PtS2Se8Sn4 in P3m1 / rev-vdW-DF2 / formation energy: -0.36 eV/atom
cuprite (Cu2O), uniaxially strained by +4.5% along [110], zero transverse strain / GW (G₀W₀@PBE) / theoretical smallest direct gap: 1.167 eV; vs measured: unstrained Cu2O (Pn-3m): band gap = 2.17 eV (300 K, direct)
AsGa2Sb in R3m / r2SCAN / volume: 25.8 Å³/atom
Mo3ReS6Se2 in Cm / r2SCAN+D3(BJ) / formation energy: -0.83 eV/atom
KNbO3 in Amm2 / PBEsol / lattice constant a: 3.963 Å / lattice constant b: 5.681 Å / lattice constant c: 5.698 Å / density: 4.660 g/cm³ / shortest distance from K to its first shell of neighbours: 2.738 Å; vs measured: a = 4.007 Å (perovskite, on the paper's own axes), density = 4.617 g/cm³ (orthorhombic)
N2TiZr in P4/mmm / WC (remark: doubtful: it includes the strain energy of another functional's geometry) / formation energy: -1.87 eV/atom
Cs2O4SiSn in P-3m1, same cell size and shape as Cs2PbSiO4 / PW91 / density of states within about 0.2 eV of the Fermi level: 0.412 states/eV per atom
In2STe in Ima2 / MACE-MPA-0 (machine-learned potential) (remark: doubtful: it relaxed to a cell whose proportions differ from the given one's by over 8%) / formation energy: -0.36 eV/atom